Simulation summary

[RPBE on rescaled rev-vdW-DF2 geometries] Al-terminated RuAl(100) with one Ru atom 4.3 Å below the surface replaced by Ta (remark: the same calculation in rev-vdW-DF2 missed its lab check on pure metals): formation energy of substitutional Ta on the Ru site (referenced to the elemental solids) = 0.45 eV
[r2SCAN+rVV10 on rescaled rev-vdW-DF2 geometries] single I_Ru defect on a site 2.3 Å under the stepped (10-15) surface of Ru (remark: the same calculation in rev-vdW-DF2 missed its lab check on pure metals; metastable, as a structure with a displaced host atom lies over 1 eV lower): E_sub (I from HI(g) − ½H2(g), Ru to Ru(s)) = 3.53 eV, solute segregation energy (zero at the corresponding site 3.9 Å deep, negative where this site is more stable) = -0.28 eV
[r2SCAN+rVV10 on rescaled rev-vdW-DF2 geometries] one Ru-for-Al substitution 5.4 Å deep in Al3Ti(110) with Al termination (remark: the same calculation in rev-vdW-DF2 missed its lab check on pure metals): formation energy of substitutional Ru on the Al site (referenced to the elemental solids) = 0.33 eV
[rev-vdW-DF2] O in place of one Pd atom in the top plane of the Pd(111) surface, O relaxes off the site (remark: this method missed its lab check on pure metals; metastable, as the impurity lies lower away from the site): E_f(O_Pd) referenced to H2O(g) − H2(g) and solid Pd = 2.21 eV, solute segregation energy (zero at the corresponding site 4.5 Å deep, negative where this site is more stable) = -1.14 eV
[RPBE on rescaled rev-vdW-DF2 geometries] Mg in place of one Mo atom 3.1 Å below the Si-terminated tetragonal MoSi2(112) surface (remark: the same calculation in rev-vdW-DF2 missed its lab check on pure metals; a host atom moved far off its site): formation energy of substitutional Mg on the Mo site (referenced to the elemental solids) = 2.58 eV, solute segregation energy (zero at the corresponding site 5.0 Å deep, negative where this site is more stable) = -0.35 eV
[BEEF-vdW on rescaled rev-vdW-DF2 geometries] As in place of one Si atom 0.5 Å below the Si-terminated tetragonal WSi2(112) surface (remark: the same calculation in rev-vdW-DF2 missed its lab check on pure metals): E_form(As_Si) with respect to AsH3(g) − 3/2 H2(g) and solid Si = -0.98 eV, solute segregation energy (zero at the corresponding site 4.4 Å deep, negative where this site is more stable) = -1.11 eV
[BEEF-vdW on rescaled rev-vdW-DF2 geometries] Br in place of one Mo atom 2.3 Å below the stepped Mo(321) surface (remark: the same calculation in rev-vdW-DF2 missed its lab check on pure metals): E_sub (Br from HBr(g) − ½H2(g), Mo to Mo(s)) = 4.07 eV, solute segregation energy (zero at the corresponding site 4.0 Å deep, negative where this site is more stable) = 0.18 eV
[rev-vdW-DF2] single Hf-for-Sc substitution 0.2 Å under the mixed Al–Sc termination of Al3Sc(111) (remark: this method missed its lab check on pure metals): formation energy of substitutional Hf on the Sc site (referenced to the elemental solids) = 0.16 eV, solute segregation energy (zero at the corresponding site 4.9 Å deep, negative where this site is more stable) = -0.03 eV
[BEEF-vdW on rescaled rev-vdW-DF2 geometries] I_Rh in the outermost atomic layer of Rh(111), I relaxes off the site (remark: the same calculation in rev-vdW-DF2 missed its lab check on pure metals): E_sub (I from HI(g) − ½H2(g), Rh to Rh(s)) = -0.86 eV, solute segregation energy (zero at the corresponding site 4.3 Å deep, negative where this site is more stable) = -3.12 eV
[rev-vdW-DF2] C_Ir in the outermost atomic layer of Ir(111), C relaxes off the site (remark: this method missed its lab check on pure metals; metastable, as the impurity lies lower away from the site): formation energy of substitutional C at the Ir site with respect to CH4(g) − 2 H2(g) and Ir(s) = 3.77 eV, solute segregation energy (zero at the corresponding site 4.4 Å deep, negative where this site is more stable) = -0.80 eV
[BEEF-vdW on rescaled rev-vdW-DF2 geometries] substitutional Al on the Si site 0.5 Å below the Si/Ti-terminated C54-TiSi2(131) surface, axes a < b < c (remark: the same calculation in rev-vdW-DF2 missed its lab check on pure metals): formation energy of substitutional Al on the Si site (referenced to the elemental solids) = 0.08 eV, solute segregation energy (zero at the corresponding site 4.6 Å deep, negative where this site is more stable) = -0.32 eV
[BEEF-vdW on rescaled rev-vdW-DF2 geometries] substitutional Mn at a site 4.7 Å below the Al(111) surface (remark: the same calculation in rev-vdW-DF2 missed its lab check on pure metals): substitutional formation energy referenced to a free Mn atom and solid Al = -3.84 eV
[rev-vdW-DF2] Pt_Cu in the outermost atomic layer of Cu(111) (remark: this method missed its lab check on pure metals): formation energy of substitutional Pt on the Cu site (referenced to the elemental solids) = -0.59 eV, solute segregation energy (zero at the corresponding site 4.1 Å deep, negative where this site is more stable) = -0.01 eV
[rev-vdW-DF2] single Si-on-Co antisite defect 3.8 Å under the CoSi2(110) surface with Co/Si termination (remark: this method missed its lab check on pure metals): energy to replace one cobalt atom with silicon, using solid silicon and ferromagnetic solid cobalt as reservoirs = 1.98 eV
[r2SCAN+rVV10 on rescaled rev-vdW-DF2 geometries] B_W in the outermost atomic layer of W(110) (remark: the same calculation in rev-vdW-DF2 missed its lab check on pure metals): E_form(B_W) with respect to BH3(g) − 3/2 H2(g) and solid W = 0.01 eV, solute segregation energy (zero at the corresponding site 4.4 Å deep, negative where this site is more stable) = -1.84 eV
[r2SCAN+rVV10 on rescaled rev-vdW-DF2 geometries] substitutional Sb at a top-layer Al site of the Al-terminated θ-CuAl2(001) surface (remark: the same calculation in rev-vdW-DF2 missed its lab check on pure metals): E_form(Sb_Al) with respect to SbH3(g) − 3/2 H2(g) and solid Al = -1.66 eV, solute segregation energy (zero at the corresponding site 4.7 Å deep, negative where this site is more stable) = -1.41 eV